DFT results

Crystal & Case & Functional & Remark & Calculated Pb p gap-level centroid, E − E_VBM [eV] & Calculated lower bound of the Pb p defect band in the gap, referenced to the VB edge [eV] & Calculated upper bound of the Pb p-derived gap state, referenced to the valence band edge [eV] & Occupancy f of the Pb-p gap level [%] & Pb character of the Pb p-like in-gap state [%] \\
\hline
heavily lead-doped 3C-SiC (F-43m, doping concentration 3.0×10²¹ cm⁻³, 6.25% C-site substitution) & non-SOC calculation, ordered array of neutral impurities, host at its undoped r2SCAN lattice constants & TASK on r2SCAN geometries & not checked against measurements; the doped cell is a semimetal; the valence band edge is ill-defined & 0.92 & 0.42 & 1.40 & 100 & 33 \\